* a-InGaZnO₄ obtained at a quenching rate of 270 K ps⁻¹, O atom (bonded to 2 In and 2 Ga; 3.79 Å from the defect) at an O vacancy (charge +2; the missing O was bonded to 3 In; nearest metals In at 2.3 Å, In at 2.5 Å, In at 2.7 Å, In at 3.2 Å and Ga at 3.5 Å): HSE06 on r2SCAN geometries (remark: such values missed their lab check; a learned potential made the glass) ¹⁷O QCC (C_Q) 2.95 MHz